DFT results

crystal, symmetry, case, method, "share of the lattice thermal conductivity that is tunnelling between modes at 300 K by the Boltzmann equation in r2SCAN, with one element's mass changed [%]", "share of the heat-carrying phonons' scattering that is by four-phonon collisions at 300 K by the Boltzmann equation in r2SCAN, with one element's mass changed [%]", "free path beyond which half of the heat is carried at 300 K by the Boltzmann equation in r2SCAN, with one element's mass changed [nm]", "lattice thermal conductivity along a at 300 K by the Boltzmann equation in r2SCAN, with one element's mass changed [W/(m K)]", "lattice thermal conductivity along b at 300 K by the Boltzmann equation in r2SCAN, with one element's mass changed [W/(m K)]", "lattice thermal conductivity along c at 300 K by the Boltzmann equation in r2SCAN, with one element's mass changed [W/(m K)]"
InAlP2, No. 115, "temperature: 300, mass of: In, mass: 27.0", "Boltzmann equation in r2SCAN+rVV10, with In's mass set to 27", 0.00, 10.0, 261.2, 68.42, 68.42, 60.70
LiTaOsSi, F-43m, "temperature: 300, mass of: Si, mass: 24.2", "Boltzmann equation in r2SCAN, with Si's mass set to 24.2", 0.86, 3.2, 88.7, 29.61, 29.61, 29.61
Mg2SeS, No. 166, "temperature: 300, mass of: Se, mass: 48.0", "Boltzmann equation in r2SCAN, with Se's mass set to 48", 3.86, 17.1, 11.0, 6.89, 6.89, 7.76
YOsBeB, No. 33, "temperature: 300, mass of: Os, mass: 101.1", "Boltzmann equation in r2SCAN, with Os's mass set to 101.1", 0.56, 6.9, 85.5, 24.44, 21.42, 22.93
BeGaAlO4, No. 62, "temperature: 300, mass of: Ga, mass: 27.0", "Boltzmann equation in r2SCAN, with Ga's mass set to 27", 3.48, 3.0, 41.1, 14.63, 26.46, 28.07
CdZn4S5, R3m, "temperature: 300, mass of: Cd, mass: 65.4", "Boltzmann equation in r2SCAN, with Cd's mass set to 65.4", 1.26, 23.0, 163.6, 15.36, 15.36, 12.65
HfSnO4, No. 31, "temperature: 300, grain: 20, mass of: Sn, mass: 178.5", "Boltzmann equation in r2SCAN, with Sn's mass set to 178.5", 2.20, 3.9, 64.5, 36.61, 20.84, 22.12
Rb2GaAlSn4, No. 9, "temperature: 300, mass of: Rb, mass: 39.1", "Boltzmann equation in r2SCAN, with Rb's mass set to 39.1", 25.28, 20.5, 24.7, 0.72, 0.67, 0.56
SrB2C8, No. 15, "temperature: 300, mass of: Sr, mass: 137.3", "Boltzmann equation in r2SCAN, with Sr's mass set to 137.3", 2.38, 6.2, 40.1, 65.95, 84.54, 19.45
In2AsP, I-42d, "temperature: 300, mass of: As, mass: 121.8", "Boltzmann equation in r2SCAN, with As's mass set to 121.8", 0.93, 14.2, 349.3, 17.61, 17.61, 17.00
CsLuMg6S8, R-3m, "temperature: 300, mass of: Cs, mass: 39.1", "Boltzmann equation in r2SCAN, with Cs's mass set to 39.1", 1.84, 11.8, 26.9, 12.29, 12.29, 2.24
wurtzite GeC, No. 186, "temperature: 300, mass of: Ge, mass: 28.1", "Boltzmann equation in r2SCAN, with Ge's mass set to 28.1", 0.02, 1.3, 1005.3, 340.12, 340.12, 304.11
spinel MgRh2O4, -, "temperature: 300, mass of: Rh, mass: 58.9", "Boltzmann equation in r2SCAN, with Rh's mass set to 58.9", 1.22, 2.9, 149.0, 59.45, 59.45, 59.45
ZnBeSe2, R3m, "temperature: 300, mass of: Be, mass: 24.3", "Boltzmann equation in r2SCAN+rVV10, with Be's mass set to 24.3", 0.30, 10.6, 76.0, 19.53, 19.53, 16.92
MgWMoN4, No. 10, "temperature: 300, mass of: W, mass: 96.0", "Boltzmann equation in r2SCAN, with W's mass set to 96", 0.40, 1.5, 128.6, 89.24, 97.35, 39.64
Cs3VTe3S, No. 62, "temperature: 300, mass of: S, mass: 79.0", "Boltzmann equation in r2SCAN+rVV10, with S's mass set to 79", 56.00, 24.0, 4.1, 0.19, 0.19, 0.20